First-principles data

Task: estimate the PBEsol ΔSCF on r2SCAN+rVV10 geometries result for a surface O atom (bonded to 2 H and Hf; donating an H bond to Cl; 0.1 Å above the adsorbate-free surface's top heavy atom) beside reacted GeCl4 (split into Cl3Ge (on Hf and O) and Cl (on Hf)) on hydroxylated monoclinic HfO2(-111), with 2.3 terminal OH and 2.3 bridging OH per nm² (coverage 0.76 per nm²) (remark: its lab check passed, but had no case like this; other products may be lower).
Answer: BE(O 1s) relative to E_vac of the surface prior to adsorption (single-line experimental calibration) 538.69 eV and O 1s core-level shift with respect to the substrate line 3.35 eV